First-principles data

When ordered SbAsSe1.5Te1.5 in R3m, #160 is calculated with MACE-MPA-0+D3(BJ) (machine-learned potential) (remark: without LO-TO splitting), the highest-frequency Γ mode without LO–TO splitting is 201 cm⁻¹. When AsB4NP2 in P3m1, #156 is calculated with PET-MAD-S 1.6 (machine-learned potential) (remark: without LO-TO splitting), the highest-frequency Γ mode without LO–TO splitting is 978 cm⁻¹. We ran HSE06 hybrid DFT on Ge2IrNi2Ti in P4mm, #99 (remark: without LO-TO splitting) and found that its highest-frequency Γ mode without LO–TO splitting is 306 cm⁻¹. When CaO5Pb2 in C2/c, #15 is calculated with SevenNet-l3i5 (machine-learned potential) (remark: without LO-TO splitting), the highest-frequency Γ mode without LO–TO splitting is 603 cm⁻¹.